| Formula | Symmetry | Case | Method | Remark | Result |
|---|---|---|---|---|---|
| CoPdNi2 | P3m1 | - | PBEsol | - | elastic stiffness constant C12 166.1 GPa; elastic stiffness constant C13 140.4 GPa; elastic stiffness constant C33 374.7 GPa; elastic stiffness constant C44 63.56 GPa; largest single-site spin moment (m_max) 1.859 μB; Poisson's ratio (Hill) 0.331 |
| ordered In0.4Al0.6Sb | I-4m2, No. 119 | - | PBEsol | - | bulk modulus 49 GPa |
| L12 Rh3V | - | substitutional W impurity at the vanadium site (W_V), 1 out of 8 | HISS | - | density of states within about 0.4 eV of the Fermi energy 0.371 states/eV per atom |
| mu-Ni7Ta6 | - | (10-11) surface, t_film = 8.2 Å | r²SCAN+rVV10 | - | γ_surf 3.30 J/m2 |
| YFe2GeP | I4mm | (100) surface, 5.8 Å film | SOGGA | doubtful | density of states within about 0.2 eV of the Fermi energy 0.983 states/eV per atom; spin polarisation near the Fermi level 5.81 %; largest single-site spin moment (m_max) 1.674 μB |
| Zn2Pt7Ca3 | C2/m, No. 12 | - | PBEsol | - | density of states within about 0.4 eV of the Fermi energy 0.510 states/eV per atom |
| SrAuAs | P-6m2 | - | r2SCAN | - | density of states within about 0.2 eV of the Fermi energy 0.052 states/eV per atom |
| Ag5Pd2 | C2/m, No. 12 | - | PET-OMat-S (machine-learned potential) | - | bulk modulus 107 GPa |
| YFrPo2 | P6_3/mmc, No. 194 | neutral H at an interstitial site (H_i), 32 atoms per supercell | mBEEF | doubtful: the moment doesn't fit the electron count, so bands are partly filled on this k-mesh | net spin magnetic moment per cell 0.781 μB; largest single-site spin moment (m_max) 0.099 μB |
| NaCl-type CdSe | - | substitutional Sn impurity at the Se site (Sn_Se), 1 out of 16 | r2SCAN | doubtful: the average over energy may be far from the value at the Fermi level itself, and can even change the other way | density of states within about 0.4 eV of the Fermi energy 0.268 states/eV per atom |
| MgHfIr2 | P4/mmm | Zn substituting for Mg, 1 in 8 | r²SCAN+rVV10 | - | ΔE_sub 0.37 eV |
| LiCaSn | P-6m2 | (11-20) surface, 9.7 Å film | mBEEF | - | IP 3.56 eV |
| PdNa2Cl6 | R-3, No. 148 | nanosheet, 3-layer | r²SCAN+D3(BJ) | - | IP 8.09 eV |
| V3Te | Pm-3n | - | r²SCAN-L | - | computed VBM–CBM gap 0.00 eV |
| Ru3Nb2Ti | P4/mmm, No. 123 | - | rev-vdW-DF2 | doubtful: it includes the strain energy of another functional's geometry | ΔE_f -0.37 eV per atom |
| Zn4NiMg5 | P4/mmm, No. 123 | (110) surface, t_film = 6.7 Å | r2SCAN | doubtful: the cells may differ in a second way, such as a distortion that only some of them made, so their differences needn't come from the stated change | γ_surf 0.94 J/m2 |
| ZnMg5O6 | P-4m2, No. 115 | (110) surface, t_film = 7.9 Å | LDA | doubtful: it includes the strain energy of another functional's geometry | γ_surf 1.20 J/m2 |
| EuRu2Si2 | I4/mmm | - | SevenNet-l3i5 (machine-learned potential) | - | bulk modulus 123 GPa |
| Ba4Sn3O10 | I4/mmm | Ga substituting for Sn (site 1 of 2), 1 in 6 | r2SCAN | - | lattice parameter a 4.128 Å; unit-cell parameter c 29.73 Å; average of the 6 shortest interatomic distances from the doping site 2.029 Å; ΔV/V (per-atom volumes) -1.066 % |
| 1T-HfSe2 | P-3m1 | sheet, 1 layer | LDA | - | CBM effective mass 0.31 mₑ |
| MnCu4Te4 | I-42m, No. 121 | (001) surface, t_film = 11.8 Å | PBEsol | - | net magnetic moment μ 0.36 Bohr magnetons per atom |
| MgVO3 | Cmcm | Cl substituting for O (2-fold site), 1 in 18 | r2SCAN | - | net spin magnetic moment per cell 7 μB; largest single-site spin moment (m_max) 1.569 μB |
| SnNiSc | F-43m, No. 216 | - | r2SCAN | - | lattice parameter a 6.138 Å; density ρ 6.385 g/cm3; mean nearest-neighbour (NN) spacing 2.658 Å; separation of the closest pair of atoms 2.658 Å |
| Cu2AuLa2 | P4/mbm, No. 127 | neutral vacant Au site (Va_Au), 30 atoms per supercell | HSE06 | - | density of states within about 0.4 eV of the Fermi energy 0.637 states/eV per atom |
| Ag3Pd | P6_3/mmc, No. 194 | - | r2SCAN | - | lattice parameter a 5.725 Å; unit-cell parameter c 4.686 Å; density ρ 10.74 g/cm3; mean nearest-neighbour (NN) spacing 2.846 Å; separation of the closest pair of atoms 2.841 Å |
| CuHf4Si | P4/mcc, No. 124 | neutral vacant Hf site (Va_Hf), 24-atom host supercell, chemical potentials taken from the elemental phases | PBEsol | - | ΔE_f 3.39 eV |
| Bi5Sb7 | - | film, in (010) orientation,, ~13 Å thick ({11-20} of the parent hexagonal lattice) | HISS | - | EA 4.27 eV |
| Na2RbCs3As2 | P3m1, No. 156 | (11-20) surface, t_film = 13.5 Å | r2SCAN | - | computed VBM–CBM gap 0.32 eV |
| Tl2SnF2Br3Cl | Cm | - | r²SCAN+rVV10 | - | mean shortest distance from Cl to any other atom 2.437 Å; mean shortest distance from Br to any other atom 2.599 Å |
| InTi2N MAX phase | - | substitutional Be impurity at the In site (Be_In), 1 out of 8 | MS1 | doubtful: it includes the strain energy of another functional's geometry | ΔE_sub 0.84 eV |
| Sn3TiS4Te4 | C2/m, No. 12 | - | PBEsol | - | density of states within about 0.4 eV of the Fermi energy 0.377 states/eV per atom |
| ordered W0.5Mo0.5Al5 | P312, No. 149 | substitutional Cd impurity at the Al site (Cd_Al) (site 1 of 5), 1 out of 30 | HSE06 | - | density of states within about 0.4 eV of the Fermi energy 0.147 states/eV per atom |